an added chlorine atom in amorphous Ta50Si20N30 (mean over cells) was studied in r2SCAN (remark: not checked against measurements; a site's energy may be too low, if the glass itself settled; a most stable site has a host atom moved to another place, and a lower one may have been missed; the glass itself settled at a site, which makes this unsure; a learned potential made the glass), where its zero-point energy correction to E_sol at the most stable site, Cl2(g) reference equals 0.03 eV.